First-principles data

crystal; symmetry; system; functional; remark; E_surf [J m-2]
Ti3MoRe2 (010); Cmmm; -; DFT-r2SCAN; -; 2.57
Pd2Bi; I4/mmm; (213) surface; DFT-r2SCAN; -; 0.90
Sn8Ge15RuO48 (11-1); P1; -; DFT-r2SCAN; -; 0.95
Li2Zn5Si5O16 (01-1); P1; -; r2SCAN+U; may be polar; 1.13
Hf2TaC3 (010); Pnma; -; DFT-r2SCAN; -; 1.76
Ag2HgSiTe3Se; Cm; (010) surface; r2SCAN+rVV10; -; 0.44
Lu7Y8CoO16(O2)8 (-311); Cm; -; DFT-r2SCAN; -; 1.05
SrInBi2 (101); P4/nmm; -; r2SCAN+rVV10; -; 0.37
GaOF (201); P41212; -; DFT-r2SCAN; -; 0.96
Hg2In2S (01-15); R-3m; -; r2SCAN+rVV10; -; 0.47
Ba7VO2(O2)7 (110); Cm; -; DFT-r2SCAN; perhaps lowered by a distortion; 0.28
TaBe12 (112); I4/mmm; -; DFT-r2SCAN; -; 2.54
SrBiO3 (2-1-13); R3; -; DFT-r2SCAN; may be polar; 0.76
ScSbS3; R3m; (11-20) surface; r2SCAN+D4; -; 0.71
Li2MgSnS4 (120); Pmn21; -; r2SCAN+rVV10; -; 0.45
YZrRu2; P4/mmm; (001) surface; DFT-r2SCAN; -; 2.07